rev-vdW-DF2 run on CH3O adsorbed on ethylbenzene-precovered Mo(321) (1.2 PhEt/nm²), 1.67 nm² cell, PhEt: ethylbenzene finished: smallest bond length between O of the adsorbate and Mo of the surface = 2.10 angstrom, C–H bond length in the adsorbate = 1.10 angstrom, C–O bond length in the adsorbate = 1.43 angstrom